{"formula": "TiSnBa2O6", "sg": "P4mm", "xc": "PBEsol", "remark": "doubtful", "hole mass (harmonic mean over directions) [m_e]": 1.108}
{"formula": "orthorhombic zinc germanium nitride", "sg": "Pna21", "case": "+2.4% equibiaxial strain in (010)", "xc": "PBE", "hole mass (harmonic mean over directions) [m_e]": 0.428, "energy relative to the unstrained cell [meV/atom]": 13.47, "mean in-plane stress, positive in tension [GPa]": 7.634}
{"formula": "alpha-gallium phosphate", "sg": "P3121", "case": "-0.5% [11-20] uniaxial strain", "xc": "PBE", "remark": "doubtful", "hole mass (harmonic mean over directions) [m_e]": 6.872}
{"formula": "In2NBr", "sg": "R3m", "case": "at 4 gigapascals", "xc": "PBEsol", "hole mass (harmonic mean over directions) [m_e]": 0.641}